{"formula": "a-InGaZnO4 obtained at a quenching rate of 270 K ps⁻¹", "case": "metal atom (of those within 4 Å) whose 1s level changes most at an O vacancy (charge +2)", "xc": "LAK on r2SCAN geometries", "remark": "such values missed their lab check, which had only other elements; a learned potential made the glass; some sites aren't minima in HSE06; some sites include a lasting rearrangement of the glass", "size of the quadrupole coupling C_Q of ¹¹⁵In (mean over 13 sites where that is In) [MHz]": 286, "size of the quadrupole coupling C_Q of ¹¹⁵In (lowest of 13 sites where that is In) [MHz]": 131, "size of the quadrupole coupling C_Q of ¹¹⁵In (highest of 13 sites where that is In) [MHz]": 494, "scatter (1σ) of the size of the quadrupole coupling C_Q of ¹¹⁵In (over 13 sites where that is In) [MHz]": 101, "size of the quadrupole coupling C_Q of ¹¹⁵In (mean over the 4 sites where it's bonded to 4 O) [MHz]": 368, "size of the quadrupole coupling C_Q of ¹¹⁵In (mean over the 7 sites where it's bonded to 5 O) [MHz]": 269}
{"formula": "amorphous phase of In-Ga-Zn-O with 3:1:2 cation stoichiometry", "case": "metal with a share of the trapped electrons at interstitial H (charge -1; with two electrons trapped on metals)", "xc": "DFT-r2SCAN", "remark": "such values missed their lab check, which had only other elements; a learned potential made the glass; most sites may ionize in a larger cell; some sites aren't minima in HSE06; some sites include a lasting rearrangement of the glass; most sites are probably less stable than at charge +1", "size of the quadrupole coupling C_Q of ¹¹⁵In (mean over 28 sites where that is In) [MHz]": 266, "size of the quadrupole coupling C_Q of ¹¹⁵In (lowest of 28 sites where that is In) [MHz]": 93, "size of the quadrupole coupling C_Q of ¹¹⁵In (highest of 28 sites where that is In) [MHz]": 419, "scatter (1σ) of the size of the quadrupole coupling C_Q of ¹¹⁵In (over 28 sites where that is In) [MHz]": 89, "size of the quadrupole coupling C_Q of ¹¹⁵In (mean over the 10 sites where it's bonded to 3 O) [MHz]": 334, "size of the quadrupole coupling C_Q of ¹¹⁵In (mean over the 12 sites where it's bonded to 4 O) [MHz]": 263}